{"formula": "RbO2Cl", "sg": "Cmcm", "case": "+1% biaxial strain in the (001) plane, other dimensions held", "xc": "r2SCAN+D4", "calculated band gap [eV]": 2.87}
{"formula": "Mo2WTaS8", "sg": "P3m1, No. 156", "case": "in the unit cell of TaWV2S8", "xc": "vdW-DF-cx", "density of states within about 0.4 eV of the Fermi level [states/eV per atom]": 0.183}
{"formula": "PbLi2GeTeS2Se", "sg": "Cm, No. 8", "xc": "HSE", "formation energy [eV per atom]": -0.77}
{"formula": "CdZnBeTe3", "sg": "Cc, No. 9", "xc": "HSE", "volume [Å³ per atom]": 28.3}
{"formula": "GaSnSe3", "sg": "P-31m", "case": "+1.5% biaxial strain in the (0001) plane, other dimensions held", "xc": "r2SCAN+D3(BJ)", "lowest optical phonon at the zone centre (negative if imaginary) [cm⁻¹]": 40.74}
{"formula": "Ba3Ga2O6", "sg": "I4/mmm", "xc": "DFT-LDA", "mean electron effective mass [electron masses]": 0.37}
{"formula": "Mo2WSSe5", "sg": "Cm, No. 8", "xc": "r2SCAN+rVV10", "remark": "doubtful", "mean electron effective mass [electron masses]": 0.62}
{"formula": "TiW6Ga", "sg": "Amm2", "xc": "GGA-PBEsol", "volume [Å³ per atom]": 15.5}
{"formula": "ZnCd2MgS4", "sg": "Pm, No. 6", "xc": "r2SCAN+D4", "lowest optical phonon at the zone centre (negative if imaginary) [cm⁻¹]": 41.86, "mean electronic relative permittivity": 4.931, "long-wavelength refractive index (mean over directions)": 2.221}
{"formula": "LaPtZn2", "sg": "R3m", "xc": "LDA (VWN)", "density of states within about 0.2 eV of the Fermi level [states/eV per atom]": 0.615, "mean Fermi velocity [10⁵ m/s]": 4.477}
{"formula": "AlPd2Zr2Sb", "sg": "I-42d, No. 122", "xc": "HSE", "density [g/cm³]": 7.369, "mean distance to the nearest neighbour [Å]": 2.672, "lattice constant a [Å]": 6.257, "lattice constant c [Å]": 12.53, "mean distance from the Pd site to its 8 nearest neighbours [Å]": 2.710}
{"formula": "Ag2RuSc3", "sg": "P4/mmm, No. 123", "case": "+1% uniaxial strain parallel to [001]", "xc": "rev-vdW-DF2", "volume [Å³ per atom]": 18.5}
{"formula": "RhPtB2", "sg": "F222, No. 22", "xc": "PET-OMat-S (machine-learned potential)", "remark": "doubtful: the cell and its end members may not have kept one structure", "energy of mixing from PtB and RhB in the I4/mmm structure [meV/atom]": -19.95}
{"formula": "layered hexagonal MoMgN2", "case": "[11-20] axis strained by +1.6%, remaining dimensions unchanged", "xc": "DD-r2SCANH", "calculated smallest direct gap [eV]": 2.127}
{"formula": "Sn2Sr4Si3Ge", "sg": "Cm, No. 8", "xc": "r²SCAN", "density [g/cm³]": 4.513, "mean distance to the nearest neighbour [Å]": 2.837, "lattice constant a [Å]": 7.858, "lattice constant b [Å]": 9.369, "lattice constant c [Å]": 7.695, "β of the conventional cell [°]": 104.7}
{"formula": "PdSrSb", "sg": "P63/mmc, No. 194", "xc": "HSE", "bulk modulus [GPa]": 59}
{"formula": "SnGaAg2Sr", "sg": "Imm2, No. 44", "xc": "r²SCAN", "formation energy [eV per atom]": -0.35}
{"formula": "Sc3GaN", "sg": "Pm-3m", "xc": "r²SCAN", "volume [Å³ per atom]": 16.7}
{"formula": "TaPt", "sg": "R-3m", "xc": "DFT-LDA", "remark": "doubtful: it includes the strain energy of another functional's geometry", "energy relative to the P4/mmm structure [meV/atom]": 315.1}
{"formula": "LuYO4", "sg": "C2/m, No. 12", "xc": "MACE-MPA-0 (machine-learned potential)", "formation energy [eV per atom]": -3.16}
{"formula": "BiNb2Cs3O9", "sg": "P-3m1, No. 164", "xc": "GGA-PBEsol", "bulk modulus [GPa]": 144}
{"formula": "Al5Cd", "sg": "P-1, No. 2", "xc": "GGA-PBEsol", "volume [Å³ per atom]": 17.2}
{"formula": "Hf3SSe4Te", "sg": "P3m1, No. 156", "case": "-1% uniaxial strain parallel to [11-20]", "xc": "r2SCAN+D3(BJ)", "remark": "without LO-TO splitting", "highest zone-center phonon frequency [cm⁻¹]": 301}
{"formula": "Al2Ta3Si4", "sg": "C2, No. 5", "case": "in the unit cell of Mo3Al2Si4", "xc": "r²SCAN", "density of states within about 0.2 eV of the Fermi level [states/eV per atom]": 0.157}